Simulation summary

C6H15BaO13P3 in P-1
functional: r²SCAN+rVV10
shear elastic modulus: 10.9 GPa
E: 29.0 GPa
lateral contraction ratio ν: 0.33
crystallographic density Dx: 2.31 g/cm^3
bulk modulus: 26.7 GPa
universal anisotropic index: 1.2

La3Ag2Sn4 in C2/m
functional: r2SCAN meta-GGA
shear elastic modulus: 33.7 GPa
E: 86.3 GPa
lateral contraction ratio ν: 0.28
crystallographic density Dx: 7.40 g/cm^3
bulk modulus: 64.2 GPa
universal anisotropic index: 0.89

Ga1 P1 Sr1 in Pnma
functional: r2SCAN meta-GGA
shear elastic modulus: 33.7 GPa
E: 82.8 GPa
lateral contraction ratio ν: 0.23
crystallographic density Dx: 4.29 g/cm^3
bulk modulus: 50.7 GPa
universal anisotropic index: 0.10

Ni8Al in I4/mmm
functional: r2SCAN meta-GGA
shear elastic modulus: 101 GPa
E: 262 GPa
lateral contraction ratio ν: 0.29
crystallographic density Dx: 8.56 g/cm^3
bulk modulus: 211 GPa
universal anisotropic index: 1.1

Rh1 Ta5 in Cmmm
functional: r2SCAN meta-GGA
shear elastic modulus: 73.3 GPa
E: 198 GPa
lateral contraction ratio ν: 0.35
crystallographic density Dx: 16.2 g/cm^3
bulk modulus: 221 GPa
universal anisotropic index: 0.24

Ir2 Ni1 Sc3 Sn3 in P-62m
functional: r2SCAN meta-GGA
shear elastic modulus: 71.5 GPa
E: 183 GPa
lateral contraction ratio ν: 0.28
crystallographic density Dx: 9.52 g/cm^3
bulk modulus: 132 GPa
universal anisotropic index: 0.45

VW4Mo3 in Immm
functional: r2SCAN meta-GGA
shear elastic modulus: 136 GPa
E: 352 GPa
lateral contraction ratio ν: 0.30
crystallographic density Dx: 14.4 g/cm^3
bulk modulus: 288 GPa
universal anisotropic index: 0.14

Ca4GdO(BO3)3 (gadolinium calcium oxyborate) in Cm
functional: r2SCAN meta-GGA
shear elastic modulus: 43.9 GPa
E: 116 GPa
lateral contraction ratio ν: 0.32
crystallographic density Dx: 3.76 g/cm^3
bulk modulus: 108 GPa
universal anisotropic index: 0.30
experiment: density = 3.736 g/cm³ (single crystal, calculated from X-ray cell)

Cu3 Se3 Y1 in R-3
functional: r2SCAN meta-GGA
shear elastic modulus: 26.6 GPa
E: 70.6 GPa
lateral contraction ratio ν: 0.33
crystallographic density Dx: 6.21 g/cm^3
bulk modulus: 67.3 GPa
universal anisotropic index: 1.2
experiment: Cu3 Se3 Y1 (trigonal, Cu2Gd2/3Se2 type): density = 6.14 g/cm³ (X-ray)

Hg2InBi5 in Cm
functional: r²SCAN+rVV10
shear elastic modulus: 7.6 GPa
E: 21.4 GPa
lateral contraction ratio ν: 0.41
crystallographic density Dx: 10.8 g/cm^3
bulk modulus: 37.4 GPa
universal anisotropic index: 1.2

Ca1 La5 Zn6 in Cmmm
functional: r2SCAN meta-GGA
shear elastic modulus: 24.5 GPa
E: 62.6 GPa
lateral contraction ratio ν: 0.28
crystallographic density Dx: 5.96 g/cm^3
bulk modulus: 46.8 GPa
universal anisotropic index: 0.57

Y2CoRhGa in Imm2
functional: r2SCAN meta-GGA
shear elastic modulus: 36.8 GPa
E: 98.5 GPa
lateral contraction ratio ν: 0.34
crystallographic density Dx: 7.05 g/cm^3
bulk modulus: 102 GPa
universal anisotropic index: 0.50